DFT results

FeAg2Cu in P4/mmm | TM | density of states within about 0.2 eV of the Fermi energy: 0.606 states/eV per atom | ⟨vF⟩: 5.051 10⁵ m/s | spin polarization near the Fermi level: -50.72 % | maximum local spin moment: 2.882 μB
Ba2Co2RhAuB4 in C222 | r2SCAN | density of states within about 0.2 eV of the Fermi energy: 0.399 states/eV per atom
Sn3CSi in R3m | SCAN+rVV10 | density of states within about 0.2 eV of the Fermi energy: 0.207 states/eV per atom
ScNi4Au in F-43m | PBEsol+SOC | density of states within about 0.2 eV of the Fermi energy: 1.087 states/eV per atom
BaPdCuGa in R3m | AM05 | density of states within about 0.2 eV of the Fermi energy: 0.621 states/eV per atom | ⟨vF⟩: 4.936 10⁵ m/s
Mg3GaN in Pm-3m | PBEsol | density of states within about 0.2 eV of the Fermi energy: 0.309 states/eV per atom | Voigt–Reuss–Hill shear modulus: 54.52 GPa | isotropic Young's modulus in the Voigt–Reuss–Hill (VRH) scheme: 132.7 GPa | elastic modulus C11: 136.2 GPa | elastic modulus C12: 49.10 GPa | elastic modulus C44: 63.36 GPa
CoSb2 in I4/mcm | AM05 | density of states within about 0.2 eV of the Fermi energy: 0.847 states/eV per atom
YScCS in P-6m2 | PBEsol | density of states within about 0.2 eV of the Fermi energy: 0.067 states/eV per atom | Voigt–Reuss–Hill shear modulus: 82.85 GPa | isotropic Young's modulus in the Voigt–Reuss–Hill (VRH) scheme: 202.6 GPa | elastic modulus C11: 224.5 GPa | elastic modulus C12: 72.07 GPa | elastic modulus C13: 61.75 GPa
TaNb6Ag in Pm-3 | LDA (remark: doubtful: the average over energy may be far from the value at the Fermi level itself, and can even change the other way) | density of states within about 0.2 eV of the Fermi energy: 1.369 states/eV per atom
PdNiSn4 in P4/mmm | HSE06 | density of states within about 0.2 eV of the Fermi energy: 0.264 states/eV per atom | Voigt–Reuss–Hill shear modulus: 30.92 GPa | isotropic Young's modulus in the Voigt–Reuss–Hill (VRH) scheme: 83.52 GPa | elastic modulus C11: 138.6 GPa | elastic modulus C12: 72.54 GPa | elastic modulus C13: 69.14 GPa
A15 Nb3Si in Pm-3n | WC | density of states within about 0.2 eV of the Fermi energy: 1.337 states/eV per atom
ordered W3Ge0.5Si0.5 in Pm-3 | LDA (VWN) | density of states within about 0.2 eV of the Fermi energy: 0.451 states/eV per atom
Hf2SSe2Te in P3m1 | r2SCAN+SOC | density of states within about 0.2 eV of the Fermi energy: 0.146 states/eV per atom
B2 PdCu, pressure: 8 GPa | MS-B86bl | density of states within about 0.2 eV of the Fermi energy: 0.984 states/eV per atom | ⟨vF⟩: 3.210 10⁵ m/s
3R-TaS2 in R3m, -1% biaxial strain in the (0001) plane | HSEsol | density of states within about 0.2 eV of the Fermi energy: 0.599 states/eV per atom | ⟨vF⟩: 3.408 10⁵ m/s
Al2P in P-3m1 | r2SCAN+rVV10 | density of states within about 0.2 eV of the Fermi energy: 0.359 states/eV per atom
Cu2Zn3O5 in R3m, lattice parameters set to Cd2Zn3O5 values | PBEsol | density of states within about 0.2 eV of the Fermi energy: 0.650 states/eV per atom
Pd3NiSi2 in P-4m2 | PBEsol (remark: doubtful) | density of states within about 0.2 eV of the Fermi energy: 0.541 states/eV per atom
SrZn3O4 in Pm-3m | vdW-DF-C09 | density of states within about 0.2 eV of the Fermi energy: 0.188 states/eV per atom | Voigt–Reuss–Hill shear modulus: 77.68 GPa | isotropic Young's modulus in the Voigt–Reuss–Hill (VRH) scheme: 197.2 GPa | elastic modulus C11: 259.4 GPa | elastic modulus C12: 84.20 GPa | elastic modulus C44: 71.69 GPa
Ni2CuAl in Pmmm | PBEsol | density of states within about 0.2 eV of the Fermi energy: 0.350 states/eV per atom | ⟨vF⟩: 5.562 10⁵ m/s | Voigt–Reuss–Hill shear modulus: 75.43 GPa | isotropic Young's modulus in the Voigt–Reuss–Hill (VRH) scheme: 199.4 GPa | direction-averaged ωp: 5.459 eV | directionally averaged resistivity–mean free path product: 10.64 10⁻¹⁶ Ω m²
BiSbAs2 in R3m, -1% strain applied along the [1-100] axis | rVV10 | density of states within about 0.2 eV of the Fermi energy: 0.178 states/eV per atom | strain energy: 0.534 meV per atom | uniaxial normal stress (compression negative): -0.583 GPa
MnFe2Al in Fm-3m | LDA (remark: not the ground state) | density of states within about 0.2 eV of the Fermi energy: 0.717 states/eV per atom | ⟨vF⟩: 1.033 10⁵ m/s | spin polarization near the Fermi level: 83.09 % | maximum local spin moment: 2.005 μB
VSi in P213 | PBEsol | density of states within about 0.2 eV of the Fermi energy: 0.492 states/eV per atom
Nb2W2CN in I-4m2 | HSE06 | density of states within about 0.2 eV of the Fermi energy: 0.322 states/eV per atom
Zr2Si in I4/mcm, +1.6% biaxial strain in the (001) plane | PBEsol | density of states within about 0.2 eV of the Fermi energy: 0.484 states/eV per atom | strain energy: 7.660 meV per atom | average in-plane stress (tensile positive): 4.096 GPa
Sc2ZrAl6 in P6/mmm | WC | density of states within about 0.2 eV of the Fermi energy: 0.347 states/eV per atom
YAuC2 in Amm2, lattice parameters set to YRhC2 values | LDA | density of states within about 0.2 eV of the Fermi energy: 0.233 states/eV per atom | ⟨vF⟩: 5.201 10⁵ m/s
La3AuN3 in P4/mmm | BEEF-vdW | density of states within about 0.2 eV of the Fermi energy: 0.288 states/eV per atom
TaMo8 in I4/mmm | HSE06 | density of states within about 0.2 eV of the Fermi energy: 0.392 states/eV per atom
Ga3AlPBi3 in Amm2 | r2SCAN | density of states within about 0.2 eV of the Fermi energy: 0.074 states/eV per atom
MoRu4Co in R3, +1.6% biaxial strain parallel to (0001) | BEEF-vdW | density of states within about 0.2 eV of the Fermi energy: 1.287 states/eV per atom | strain energy: 10.49 meV per atom | average in-plane stress (tensile positive): 7.794 GPa
Nb4TiCN4 in P-6m2 | HSE12s+SOC | density of states within about 0.2 eV of the Fermi energy: 0.363 states/eV per atom